First-principles data

* (101)-oriented Hf₂Rh₂Au surface in No. 127, 10.3 Å slab: PBEsol surface energy σ 1.95 J/m²
* (110)-oriented Co₄Pt₅Ni surface in No. 123, 7.5 Å slab: HSE06 (remark: doubtful: it includes the strain energy of another functional's geometry) surface energy σ 1.79 J/m²
* (001)-oriented SrOsO₃ surface in No. 12, 4.1 Å slab: MACE-MPA-0 (machine-learned potential) surface energy σ 1.06 J/m²
* (0001)-oriented IrPt₃Ni₃ surface in No. 148, 8.6 Å slab: HSE06 (remark: doubtful: it includes the strain energy of another functional's geometry) surface energy σ 1.48 J/m²
* (100)-oriented SrPd₂Bi surface in No. 33, 11.6 Å slab: WC (remark: doubtful: it includes the strain energy of another functional's geometry) surface energy σ 0.79 J/m²
* (111)-oriented Ca₂Rh₆B surface in No. 225, 14.0 Å slab: LDA (remark: doubtful: it includes the strain energy of another functional's geometry) surface energy σ 1.83 J/m²
* (101̄0)-oriented La₃Pt₂CuIn₃ surface in No. 189, 20.0 Å slab: r2SCAN surface energy σ 1.17 J/m²
* CaY5Ru4 in P4/mmm, (110) surface, 9.6 Å film: MACE-MPA-0 (machine-learned potential) surface energy σ 1.05 J/m²
* MgCuAs in P3m1, (11-20) surface, 6.2 Å film: LDA (remark: doubtful: it includes the strain energy of another functional's geometry) surface energy σ 0.84 J/m²
* (110)-oriented γ-copper monoiodide surface in No. 216, 8.4 Å slab: BLYP surface energy σ 0.07 J/m²
* (100)-oriented CaPdBi surface in No. 62, 3.7 Å slab: PET-OMat-S (machine-learned potential) surface energy σ 0.68 J/m²
* (110)-oriented Y₃Ag₂Al surface in No. 123, 7.5 Å slab: PBEsol surface energy σ 1.20 J/m²
* (100)-oriented Au₂PdSn surface in No. 119, 4.1 Å slab: HSE06 (remark: doubtful: it includes the strain energy of another functional's geometry) surface energy σ 0.89 J/m²
* (100)-oriented Ag₂SnTe₃ surface in No. 36, 6.7 Å slab: PBEsol surface energy σ 0.20 J/m²
* (100)-oriented Ag₅Al₃ surface in No. 12, 4.6 Å slab: r2SCAN+SOC (remark: doubtful: it includes the strain energy of another functional's geometry) surface energy σ 0.96 J/m²
* (112̄0)-oriented Cr₃N surface in No. 182, 11.5 Å slab: r2SCAN surface energy σ 3.00 J/m²
* (010)-oriented YCuSTe surface in No. 14, 7.4 Å slab: r2SCAN surface energy σ 0.81 J/m²
* ScNi2Cu4 in I4/mmm, (101) surface, 3.7 Å film: PET-OMat-S (machine-learned potential) surface energy σ 1.79 J/m²
* NaGaO2 in Pna21, (010) surface, 7.2 Å film: BEEF-vdW (remark: doubtful: it includes the strain energy of another functional's geometry) surface energy σ 1.08 J/m²
* (101)-oriented Y₄Sc₃ surface in No. 139, 13.6 Å slab: r2SCAN (remark: doubtful: it includes the strain energy of another functional's geometry) surface energy σ 1.12 J/m²
* (110)-oriented Rb₂TaF₂Br₄ surface in No. 12, 5.9 Å slab: HSE03+SOC (remark: doubtful: it includes the strain energy of another functional's geometry) surface energy σ 0.04 J/m²
* (112̄0)-oriented CaAg₂Se₂ surface in No. 164, 6.4 Å slab: r2SCAN surface energy σ 0.60 J/m²
* (101)-oriented indium monobismuthide surface in No. 129, 6.9 Å slab: vdW-DF3-opt1 (remark: doubtful: it includes the strain energy of another functional's geometry) surface energy σ 0.40 J/m²
* (001)-oriented Hf₂ZnC surface in No. 63, 8.9 Å slab: vdW-DF3-opt1 (remark: doubtful: it includes the strain energy of another functional's geometry) surface energy σ 1.98 J/m²